At the DFT (PBEsol) level, a (11-20) slab of MgHgTe2 (space group P3m1, no. 156) (6.9 Å thick) shows a conduction band minimum below the vacuum level of 3.76 eV.

At the HISS+SOC level, a (100) slab of Cs2TiClBr5 (space group I4mm, no. 107) (14.9 Å thick) shows a conduction band minimum below the vacuum level of 4.29 eV.

According to MGGAC, the (001) surface of RhPSe (space group P213) (11.6 Å film) has a conduction band minimum below the vacuum level of 4.96 eV.

According to HISS+SOC, a freestanding sheet of ZnBi2F12 (space group P-1, no. 2) (2 layers thick) has a conduction band minimum below the vacuum level of 7.70 eV.

According to DFT (PBEsol), a (100) slab of KGdTe4 (space group P4/nbm, no. 125) (6.7 Å thick) has a conduction band minimum below the vacuum level of 4.14 eV.

According to hybrid DFT (HSE06), a (110) slab of BaNb2O6 (space group C2/m, no. 12) (10.8 Å thick) has a conduction band minimum below the vacuum level of 2.19 eV.

According to TASK, the (11-20) surface of LaMnSbO6 (space group P312) (5.1 Å film) has a conduction band minimum below the vacuum level of 5.09 eV.

According to hybrid DFT (HSE06), a (11-20) slab of BaIrPdO6 (space group P312, no. 149) (10.5 Å thick) (remark: doubtful) has a conduction band minimum below the vacuum level of 5.25 eV.